First-principles data

| Crystal | Case | Theory | Remark | Result |
|---|---|---|---|---|
| (001) face of silicon (2×1 structure, rest of the surface covered with H) | band of the symmetric Ge-H stretch of GeH3 bonded to Ge (one mode per cell) at the reacting site after the step Ge2H6(g) → GeH3* + GeH3* (at neighbouring atoms of two dimers in one row (bare Si and bare Ge)), 2.4 nm² surface cell | rev-vdW-DF2 | the product may have lower forms | mean length of the bonds involved in the stretch 1.542 angstrom |
| bare (0001)-oriented Ru | band of the Hf-Cl stretch of Cl bonded to Hf and Ru (2 modes per cell) at the reacting site after the step HfCl4 → HfCl3* + Cl*, 1.0 nm² surface cell | rev-vdW-DF2 | the product may have lower forms | mean length of the bonds involved in the stretch 2.411 angstrom |
| SiO2(101) (α-cristobalite, 4.9 single silanols/nm²) | band of the symmetric Si-N stretch of N bonded to two C and Si (one mode per cell) at the reacting site after the step O-H* + SiMe2(NMe2)2 → O-SiMe(NMe2)2* + CH4, 1.6 nm² surface cell | r2SCAN+rVV10 | the product may have lower forms | mean length of the bonds involved in the stretch 1.737 angstrom; Cartesian IFC between the bonded atoms in the bond direction 18.7 eV/Å² |
| clean Si0.25Ge0.75(001)-2×1 | band of the Si-H stretch of SiH3 bonded to Si (one mode per cell) at the reacting site after the step SiH4(g) → SiH3* + H* (at the two atoms of one dimer (bare Si and bare Si)), 2.5 nm² surface cell | r2SCAN+rVV10 | the product may have lower forms | mean length of the bonds involved in the stretch 1.486 angstrom; Cartesian IFC between the bonded atoms in the bond direction 16.5 eV/Å² |
| (0001)-oriented α-Al2O3 with a bare surface | band of the C-H stretch of CH3 bonded to N (the highest in wavenumber of 3 such; one mode per cell) at the reacting site after the step SiMe3(NMe2) → SiMe3* + NMe2*, 1.4 nm² surface cell | PBEsol | the product may have lower forms | mean length of the bonds involved in the stretch 1.105 angstrom |
| β-Si3N4(0001) with 6.0 NH2 and 6.0 NH per nm² | band of the symmetric N-H stretch of weakly hydrogen-bonded NH2 bonded to Si (one mode per cell) at the reacting site after the step N-H* + SiH3(NiPr2) → N-SiH3* + HNiPr2, 1.5 nm² cell | PBEsol | the product may have lower forms | mean length of the bonds involved in the stretch 1.023 angstrom |
| ZrO2(-111) (monoclinic, hydroxylated, 4.5 bridging OH/nm²) | band of the O-H stretch of weakly hydrogen-bonded OH bonded to two Zr (one mode per cell) at the reacting site after the step O-H* + HfCl4 → O-HfCl3* + HCl, 1.3 nm² surface cell | rev-vdW-DF2 | the product may have lower forms | mean length of the bonds involved in the stretch 0.979 angstrom |
| otherwise hydrogen-covered (11-20) face of 4H-SiC | band of the Si-H stretch of SiH bonded to three C (the lower in wavenumber of 2 such; one mode per cell) at the reacting site before the step SiH4(g) → SiH3* + H* (at two bonded surface atoms (bare Si and bare C)), 1.1 nm² surface cell | r2SCAN+rVV10 | - | mean length of the bonds involved in the stretch 1.494 angstrom; Cartesian IFC between the bonded atoms in the bond direction 15.0 eV/Å² |
| GaN(0001), with H on three in four of the top Ga atoms | band of the Ga-H stretch of GaH bonded to three N (9 modes per cell), 1.0 nm² surface cell | rev-vdW-DF2 | the slab has an unscreened polarization field | mean length of the bonds involved in the stretch 1.559 angstrom |
| hydrogen-terminated germanium (100)-(2×1) with one hydrogen atom at each end of every dimer | band of the antisymmetric N-C stretch of CH3 bonded to N (mixed with the skeletal bend at Hf bonded to Ge and three N; rock of CH3 bonded to N; 3 modes per cell) at the reacting site after the step Ge-H* + Hf(NMe2)4 → Ge-Hf(NMe2)3* + HNMe2, 1.3 nm² surface cell | rev-vdW-DF2 | the product may have lower forms | mean length of the bonds involved in the stretch 1.453 angstrom |
| amorphous Si2N2O with 1.7 NH2/nm², 3.4 OH/nm² and 3.4 NH/nm² | band of the O-H stretch of hydrogen-bonded OH bonded to Si (the higher in wavenumber of 2 such; one mode per cell), 1.2 nm² surface cell | PBEsol | one small patch, and a learned potential made the glass | mean length of the bonds involved in the stretch 0.986 angstrom |
| hydroxylated m-HfO2(-111) with 2.3 terminal and 2.3 bridging OH groups per nm² | band of the O-H stretch of OH bonded to two Hf (one mode per cell) at the reacting site after the step OH* + EtSH → SEt* + H2O, 1.3 nm² surface cell | PBEsol | the product may have lower forms | mean length of the bonds involved in the stretch 0.974 angstrom |